Calculated properties

Within LDA, polar orthorhombic HfO2 (space group 29) with cation-site Y at 6.25% and compensating O vacancies on 1.56% of the O sublattice ((001) film, +3% biaxial strain, Hf30Y2O63 SQS cell, single domain, axis 1 = long axis, axis 3 ∥ P (fluorite reference)) (remark: not checked against measurements) is found to have a C44 of 83 GPa, a C55 of 62 GPa and a C66 of 97 GPa.